LAK ΔSCF on r2SCAN geometries run on non-crystalline In-Ga oxide of metal composition In:Ga = 3:1, O atom (neighbours Ga at 1.96 Å (which has 5 O), In at 2.22 Å (4 O), In at 2.25 Å (6 O), In at 2.27 Å (5 O); 2.55 Å from the defect) at an O vacancy holding one H (charge -1; as H on metal; the missing O was bonded to 3 In and 1 Ga; nearest metals In at 2.1 Å, In at 2.2 Å, Ga at 2.5 Å, In at 2.7 Å and In at 3.6 Å) (remark: not checked against measurements; a learned potential made the glass; it may ionize in a larger cell; metals trap two of the electrons, and in HSE06 such forms are almost never as stable as charge +1; without the cell's charged background, about 0.2 eV higher per unit of positive charge) finished: O 1s XPS binding energy shift vs. the mean over O atoms in the defect-free film = 0.42 eV
r2SCAN+rVV10 with HSE06 band edges + a hydrogenic model with r2SCAN's band mass run on GaSb, point defect Be(Ga) (remark: an unsure finite-size correction; spin-orbit coupling matters here, and is left out; this method missed its lab check) finished: charge-state transition level (−/0) referenced to the VBM = 0.02 eV, charge-state transition level (−/0) under the CBM = 0.86 eV
ωB97M-V/C-PCM//B3LYP-D4 run on the aqueous cleavage of the Ge-N bond of GeF3-NHGe(OH)3 (a cluster model of the oxidised surface of a nitride of Ge) by acid hydrolysis with H3O⁺, 3 further explicit waters, etchant at 1 mol/L, associative path (remark: this method missed its lab check; probably too high, as the hydronium must stay beside the bond) finished: free energy of activation ΔG_act (25 °C, max. rise from reactants or any prior minimum, even off-path) = 54.6 kJ mol⁻¹, common logarithm of the transition-state theory (TST) rate per bond per second in 1 molar etchant at 25 °C = 3.2
r²SCAN run on wurtzite AlN [P63mc], Ge on Al's site next to Ti on Al's site, in its lowest form at each charge (remark: not checked against measurements) finished: trace of the relaxation volume tensor for q = -1, EF at the VBM = 11.3 Å3, trace of the relaxation volume tensor for q = -1, EF at the CBM = 4.5 Å3, linear strain dependence of the formation energy under in-plane biaxial tension on (001), defect charge -1, Fermi level pinned at the valence band edge = -278 meV/%, dE_f/dε for uniaxial stress ∥ [100] (ε > 0 in tension, q = -1, EF = E_VBM, min. over orientations) = -103 meV/%, max. dE_f/dε over orientations (uniaxial stress ∥ [100], tensile ε > 0, q = -1, EF = E_VBM) = -97 meV/%
harmonic transition-state theory on RPBE//rev-vdW-DF2 run on CH3CH(CH3)OH* dissociation to CH3CH(CH3)O* + H* on PF3/Ir(111) with 2.9 PF3 species/nm², 1.03 nm² surface supercell (remark: any barrier to entering the layer is left out; may be too fast, as any rise to the separated fragments isn't counted) finished: log₁₀ of the reaction probability per gas-surface collision at 300 °C, without blocking by the layer = -12.3
HSE run on GaN, point defect Ag(Ga), charge 0, spin 1, about Cs symmetry, nucleus: N with 3 Ga at 1.93 to 1.95 Å and 1 Ag at 2.18 Å, with the most spin, mean of 2 alike finished: PAW-sphere p spin population of the atom = 0.327 electrons
r²SCAN run on sigma-9 (221)[1-10] symmetric tilt grain boundary in bcc Mo containing Ni, 1 solute atom per 0.89 nm² (remark: only its sign was checked against measurements) finished: Rice-Wang embrittlement energy per solute atom, signed negative for embrittlers and positive for cohesion enhancers, solute at its lowest-energy site on either fracture surface = 0.55 eV, work of separation with solute minus that without, per area (solute at the most stable site of either fracture surface) = 0.10 J m-2
GGA-PBEsol run on α-cristobalite SiO2(101) with 4.9 single silanols per nm², band of the bend of OH bonded to Si (mixed with the Si-O stretch of OH bonded to Si; motion of the slab's own bonds; the 3rd highest in wavenumber of 3 such; one mode per cell) at the reacting site before the step Mg-O-H* + HfCl4 → Mg-O-HfCl3* + HCl (earlier: MgCp2 binds at O-H and loses Cp as CpH, then H2O replaces the grafted group's Cp with OH, releasing CpH), 1.6 nm² cell (remark: such values missed their lab check in r2SCAN+rVV10; other bonds also changed, which the equation doesn't show) finished: ω_harm = 944 1/cm